DFT results

formula & space group & system & theory & remark & result \\
\hline
Co$_{3}$GeTe$_{2}$ & P6$_{3}$/mmc & - & r2SCAN+rVV10 & - & density of states within about 0.4 eV of the Fermi level 0.942 states/eV per atom; spin polarisation near the Fermi level -45.09 %; largest spin moment on one atom 0.797 μB \\
TaWSSe$_{3}$ & P$\bar{3}$m1 & at 8 GPa & r2SCAN+D3(BJ)-ATM+SOC & - & density of states within about 0.4 eV of the Fermi level 0.314 states/eV per atom \\
Y$_{2}$Ru$_{3}$RhB$_{4}$C$_{2}$ & C222 & on the lattice of Y2Co3RhB4C2 & DFT (PBEsol) & doubtful: the average over energy may be far from the value at the Fermi level itself, and can even change the other way & density of states within about 0.4 eV of the Fermi level 0.606 states/eV per atom \\
TiTa$_{2}$W$_{8}$ & C2/m & - & vdW-DF-cx & - & density of states within about 0.4 eV of the Fermi level 0.544 states/eV per atom \\